AgCuZnF6 (space group No. 163)
functional: DFT (r2SCAN)
d_NN(Cu–F): 1.92 Å
d_NN(Zn–F): 2.03 Å
d_NN(Ag–F): 2.35 Å

MnOF (space group No. 92)
functional: r2SCAN+U
d_NN(Mn–O): 1.91 Å
d_NN(Mn–F): 1.95 Å

Zr2Rh (space group No. 63)
functional: DFT (r2SCAN)
d_NN(Zr–Rh): 2.80 Å

K3SbI6 (space group No. 14)
functional: r2SCAN+rVV10
d_NN(Sb–I): 3.03 Å
d_NN(K–I): 3.41 Å